SevenNet-0+D3(BJ) (machine-learned potential) gives TeP2O6F2 [P-3, No. 147] an elastic constant C44 of 7.47 GPa and a Poisson's ratio (Voigt–Reuss–Hill average) of 0.238.

HSE06 gives Hg2Zn2TeS3 [Cm] a calculated VBM–CBM gap of 0.49 eV.

MACE-MPA-0 (machine-learned potential) predicts that MgYGaGe2 [P3m1, No. 156] has a V/N of 22.3 Å3/atom.

HISS gives iridium [R-3m, No. 166] a density of states N(E) averaged over approximately EF ± 0.2 eV of 0.719 states/eV per atom and a ⟨vF⟩ of 7.180 10⁵ m/s.

BEEF-vdW predicts that SrCuSn [P63/mmc, No. 194] has a density of states N(E) averaged over approximately EF ± 0.2 eV of 0.952 states/eV per atom.

HSE06 gives Ca2AlGeP [P21/m] a conduction-band effective mass of 0.26 m_e.

HSE06 predicts that Ga2AlAsSb2 [Imm2] (on the lattice of Ga2AlPSb2) has a calculated VBM–CBM gap of 1.31 eV.

HSE06 gives Y2Co4SiGeAs2 [Amm2, No. 38] a V/N of 15.4 Å3/atom.

PBEsol predicts that SrCa2S3 [P-3m1, No. 164] has a low-frequency dielectric constant of 11.7.

CHGNet 0.3.0 (machine-learned potential) gives SrCd2O3 [Cmmm] (on the lattice of SrCu2O3) a min. optical phonon freq. at Γ (imag. as negative) of -283.2 cm⁻¹.

PET-OMat-S (machine-learned potential) predicts that cubic VFeSb (+1.5% uniaxial strain parallel to [001]) has a V/N of 16.3 Å3/atom.

HSE06 predicts that Sr2NbO4 [I4/mmm, No. 139] (+1% uniaxial strain parallel to [110]) has a V/N of 14.5 Å3/atom.

PET-OMAD-S (machine-learned potential) gives Ir7Ru [P-6m2, No. 187] a formation energy of 0.04 eV per atom.

PBEsol gives tantalum carbide [P-62m, No. 189] (with the lattice vectors of TaN) (remark: without LO-TO splitting) a highest optical phonon frequency at Γ of 879 cm⁻¹.

optB88-vdW gives AuCu2Zn [I4/mmm] a formation energy of -0.11 eV per atom.

LDA predicts that Pb2TeBr2 [R-3m, No. 166] has a min. optical phonon freq. at Γ (imag. as negative) of 44.94 cm⁻¹, a mean electronic dielectric constant ε∞ of 9.682 and a mean long-wavelength refractive index of 3.111.